Computed values

With r2SCAN, we obtain for Mg₂AgGa₅ (I4/mmm) a shortest Ga–Ga bond length of 2.69 angstrom, a shortest Mg–Ga bond length of 2.80 angstrom and a shortest Mg–Ag bond length of 2.82 angstrom.
Calculations on Ta₂Cr₃Ga (R3̄m) with r2SCAN yield an imaginary part of the dielectric constant due to interband transitions at 3 eV of 19 and an imaginary part of the dielectric constant due to interband transitions at 5 eV of 10.
Calculations on Sr2TaNbO6 (Fm-3m) with r2SCAN yield an elastic stiffness constant C11 of 388 GPa, an elastic stiffness constant C12 of 96.2 GPa and an elastic stiffness constant C44 of 63.8 GPa.
With HSE06, we obtain for Ba5Ge2Te2 (Cmce) a calculated lowest direct bandgap of 0.81 eV, a calculated fundamental gap including spin–orbit effects of 0.79 eV and a calculated minimum vertical band gap in the presence of SOC of 0.82 eV.
Calculations on Hf2AuZn16 (R3m) with r2SCAN yield a reflectivity (450 nm) of 56 %, a reflectivity (550 nm) of 55 %, a reflectivity (633 nm) of 56 % and a reflectivity (650 nm) of 55 %.
Calculations on Hf₃Co₂Ru (P4/mmm) with r2SCAN yield a net magnetic moment μ of 0.33 μB per atom.
Calculations on K3FeIn2O6 (C2/m) with HSE06 yield a calculated E_gap of 3.54 eV.
With r2SCAN, we obtain for CaLuNi2Al4 (Amm2) a L* value of 77, a CIELAB a* of 1, a yellowness (b*) of -2 and a CIELAB chroma of 2.
With r2SCAN, we obtain for Ti₂Fe₃Sb₂ (R3m) a net magnetic moment μ of 0.00 μB per atom.
Calculations on Ca₂MnAl₂Si₄BO₁₆ (P1̄) with r2SCAN+U yield a shortest B–O bond length of 1.43 angstrom, a shortest Si–O bond length of 1.59 angstrom, a shortest Al–O bond length of 1.84 angstrom, a shortest Mn–O bond length of 2.03 angstrom and a shortest Ca–O bond length of 2.26 angstrom.
With r2SCAN+rVV10, we obtain for K₅CuSb₂ (R3̄m) an elastic stiffness constant C11 of 35.6 GPa, an elastic stiffness constant C12 of 13.8 GPa, an elastic stiffness constant C13 of 4.4 GPa, an elastic stiffness constant C33 of 49.8 GPa, an elastic stiffness constant C44 of 1.7 GPa and an elastic stiffness constant C14 of 2.2 GPa.
With r2SCAN, we obtain for CaPd₄P₃ (P4/mmm) a density of states at the Fermi level of 0.50 per eV per atom.
With r2SCAN, we obtain for IrPtGa₂ (P4/mmm) a hyperbolic bandwidth of 0.00 eV and a mean interband ε″ (800–2500 nm) of 21.
Calculations on EuCoOS (P6₃mc) with r2SCAN yield an average Bader volume of Eu of 17.6 Å^3, an average Bader volume of Co of 12.8 Å^3, an average Bader volume of O of 14.4 Å^3 and an average Bader volume of S of 24.0 Å^3.
Calculations on SrCaZnAsP (Cmc2₁) with r2SCAN shifted to the HSE06 gap yield an index of refraction for a-polarized light (589 nm) of 3.40, a refractive index for 589 nm light polarised parallel to the b-axis of 3.42 and an index of refraction for c-polarized light (589 nm) of 3.23.
With r2SCAN, we obtain for Ag₂CuPO₄ (P1) a number of 4d electrons per silver atom in filled states of 9.9, a band center ε_4d − E_VBM of occupied Ag states of -2.91 eV, a number of 3d electrons per copper atom in filled states of 9.6, a band center ε_3d − E_VBM of occupied Cu states of -1.24 eV, a number of 3p electrons per phosphorus atom in filled states of 1.1 and a band center ε_3p − E_VBM of occupied P states of -6.98 eV.